| Compound | Space group | Case | Theory | Maximum site-projected spin moment [Bohr magnetons] |
|---|---|---|---|---|
| La<sub>3</sub>FeO<sub>6</sub> | No. 36 | FM | PBEsol | 3.740 |